Calculated properties

DFT-r2SCAN run on TiAuS₂ [No. 166] finished: DOS(EF) (with SOC) = 0.41 per eV per atom
r2SCAN+rVV10 run on CrK₂Sb₂S₆ [No. 12] finished: DOS(EF) (with SOC) = 0.35 per eV per atom
DFT-r2SCAN run on RhRuTiHf [No. 216] finished: DOS(EF) (with SOC) = 0.85 per eV per atom, cohesion energy calculated with SO coupling = 6.31 eV atom⁻¹
DFT-r2SCAN run on InAu₄Ag [No. 12] finished: DOS(EF) (with SOC) = 0.30 per eV per atom
DFT-r2SCAN run on Pt₄Ir₂Rh₃ [No. 12] finished: DOS(EF) (with SOC) = 1.38 per eV per atom, cohesion energy calculated with SO coupling = 5.46 eV atom⁻¹
DFT-r2SCAN run on Ca2Pt5Cu2In [P4/mbm] finished: DOS(EF) (with SOC) = 0.41 per eV per atom
DFT-r2SCAN run on Zr2NbAu [P4/mmm] finished: DOS(EF) (with SOC) = 0.95 per eV per atom
DFT-r2SCAN run on PtCa₄Ge₃ [No. 25] finished: DOS(EF) (with SOC) = 0.49 per eV per atom
DFT-r2SCAN run on SnV₂Nb [No. 123] finished: DOS(EF) (with SOC) = 0.49 per eV per atom
r2SCAN+rVV10 run on La6IrP2S3 [C2/m] finished: DOS(EF) (with SOC) = 0.47 per eV per atom, cohesion energy calculated with SO coupling = 5.96 eV atom⁻¹
r2SCAN+rVV10 run on SrCuCrTe3 [Cmcm] finished: DOS(EF) (with SOC) = 0.17 per eV per atom
DFT-r2SCAN run on PtSr₃NaO₆ [No. 167] finished: DOS(EF) (with SOC) = 0.34 per eV per atom
DFT-r2SCAN run on InAuSr [No. 187] finished: DOS(EF) (with SOC) = 0.52 per eV per atom
r2SCAN+rVV10 run on La4AuSeS2 [P2/m] finished: DOS(EF) (with SOC) = 0.81 per eV per atom
r2SCAN+rVV10 run on ThEuTe₆ [No. 38] finished: DOS(EF) (with SOC) = 0.61 per eV per atom
DFT-r2SCAN run on Pt₂Sc₃Y [No. 26] finished: DOS(EF) (with SOC) = 0.93 per eV per atom, cohesion energy calculated with SO coupling = 5.44 eV atom⁻¹
DFT-r2SCAN run on Ca5Au4Bi [P4/mmm] finished: DOS(EF) (with SOC) = 0.50 per eV per atom
DFT-r2SCAN run on PtRh₅Ti₆ [No. 71] finished: DOS(EF) (with SOC) = 0.92 per eV per atom, cohesion energy calculated with SO coupling = 5.76 eV atom⁻¹
DFT-r2SCAN run on In12Ga6Bi [P-1] finished: DOS(EF) (with SOC) = 0.40 per eV per atom
DFT-r2SCAN run on BaAu5Si2 [Pnma] finished: DOS(EF) (with SOC) = 0.28 per eV per atom
DFT-r2SCAN run on InRu₄Sb₁₂ [No. 204] finished: DOS(EF) (with SOC) = 0.74 per eV per atom
DFT-r2SCAN run on MnTa₂Ti [No. 123] finished: DOS(EF) (with SOC) = 0.90 per eV per atom, cohesion energy calculated with SO coupling = 5.74 eV atom⁻¹
DFT-r2SCAN run on CuPrSb₂ [No. 129] finished: DOS(EF) (with SOC) = 0.32 per eV per atom
DFT-r2SCAN run on Ir₃Ru₃W₂ [No. 6] finished: DOS(EF) (with SOC) = 0.42 per eV per atom, cohesion energy calculated with SO coupling = 6.89 eV atom⁻¹
DFT-r2SCAN run on Bi₄Ag₃O₁₂ [No. 204] finished: DOS(EF) (with SOC) = 0.25 per eV per atom
r2SCAN+rVV10 run on PuU₂Rb₃S₆ [No. 12] finished: DOS(EF) (with SOC) = 0.23 per eV per atom
DFT-r2SCAN run on Hf2TiNi2Pd2As4 [Pm] finished: DOS(EF) (with SOC) = 0.15 per eV per atom
DFT-r2SCAN run on AuCuRhMg [No. 47] finished: DOS(EF) (with SOC) = 0.60 per eV per atom
DFT-r2SCAN run on SnGa [No. 59] finished: DOS(EF) (with SOC) = 0.41 per eV per atom
DFT-r2SCAN run on Pt₄CoV₅ [No. 123] finished: DOS(EF) (with SOC) = 0.69 per eV per atom, cohesion energy calculated with SO coupling = 5.35 eV atom⁻¹
DFT-r2SCAN run on In₇AuBa₂ [No. 115] finished: DOS(EF) (with SOC) = 0.35 per eV per atom
DFT-r2SCAN run on InZnIrNi [No. 216] finished: DOS(EF) (with SOC) = 0.43 per eV per atom